With one-shot HSE06 on r²SCAN+rVV10 orbitals and geometries, we obtain for a free-standing (011) slab of polar orthorhombic (Pca21) Hf0.5Zr0.5O2 with 8 cation layers (polar axis c, Hf and Zr in alternate planes, 1×2 cell, with 3 × (OH⁻ added on the positive face and H⁺ added on the negative face) per 75 Å² cell) (remark: this method missed its lab check; it may have no barrier to the lower form; sensitive to the arrangement of H; only metastable; the k-mesh can miss a band edge) an ionisation potential from the bulk valence band maximum at the positively polarised face of 7.59 eV and a bulk-referenced IP on the negative side of the polarization of 7.51 eV. With one-shot HSE06 on r²SCAN+rVV10 orbitals and geometries, we obtain for a freestanding ZrO2 thin film with (111) surfaces and 3 cation layers derived from the cubic P-43m structure (bare, held to its symmetry) (remark: this method missed its lab check; keeps its phase only while its symmetry is held; the k-mesh can miss a band edge) a bulk-based ionization potential (IP) of the surface with higher E_vac of 8.37 eV and a depth of the bulk valence band maximum below the lower of the two surface vacuum levels of 8.31 eV. Calculations on a free-standing (111) slab of polar orthorhombic (Pca21) HfO2 with 5 cation layers (polar axis c, with 6 H2O taken up on each face per 45 Å² cell) with r²SCAN+rVV10 (remark: the same calculation in HSE06 missed its lab check; some molecules are loosely bound and turn easily; sensitive to the arrangement of H; the k-mesh can miss a band edge) yield an ionisation potential from the bulk valence band maximum at the positively polarised face of 4.92 eV and a bulk-referenced IP on the negative side of the polarization of 7.96 eV.